DFT results

Q: What does r²SCAN give for the (10-13) surface of trigonal Ti2Mn4Al3 (P-3m1)?
A: The electron work function is 4.26 eV.

Task: estimate the r2SCAN+D4 result for the (0001) surface of rhombohedral PtTe (R-3m).
Answer: electron work function 4.72 eV